{"compound": "reaction NH3* → NH2* + H* on Ru(0001) precovered with 1.3 chd per nm²", "system": "1.59 nm² cell, chd: 1,3-cyclohexadiene", "method": "harmonic transition-state theory on RPBE//rev-vdW-DF2", "remark": "the search may have missed a lower arrangement of the layer; any barrier to entering the layer is left out", "log10 of the reactive sticking coefficient at 300 °C, neglecting site blocking by the layer": -9.1}
{"compound": "*N2H4 → *NH2NH + *H on Mo(110) predosed with fluorine to 10.7 atoms nm⁻²", "system": "slab cell with a surface area of 1.12 nm²", "method": "harmonic transition-state theory on r2SCAN+rVV10//rev-vdW-DF2", "remark": "the same calculation in rev-vdW-DF2 missed its lab check on clean surfaces' barriers; the layer has a lower arrangement that the search missed; the layer rearranges into a higher form than its reference, and a lower one may exist; any barrier to entering the layer is left out", "log10 of the reactive sticking coefficient at 300 °C, neglecting site blocking by the layer": 0.0}